DFT results

compound	system	functional	remark	soft-mode wavenumber along a [cm^-1]	frequency of the b-polarised soft phonon [cm^-1]	soft TO mode frequency for E ∥ c [cm^-1]	soft-mode dielectric strength normalised to the sum over all polar phonons (E ∥ a)	Δε_soft/ε_ion along b	c-axis soft-mode contribution normalized to the c-axis ionic dielectric constant
BaTiO₃–CaTiO₃ perovskite superlattice with (111) orientation	alternating 2 and 2 cation layers, stress-free, SG R3 (No. 146), pseudocubic a ≤ b ≤ c	DFT-PBEsol	the same calculation in r2SCAN+rVV10 missed its lab check; the cell is polar, so this may be a frozen ferroelectric's response	164	164	164	0.12	0.12	0.12